DFT results

hybrid DFT (HSE06) run on Lu2AsPO8 (I-4m2) (remark: doubtful: it includes the strain energy of another functional's geometry) finished: enthalpy of mixing ΔH_mix from the I41/amd end members LuPO4 and LuAsO4 = 5.746 meV atom⁻¹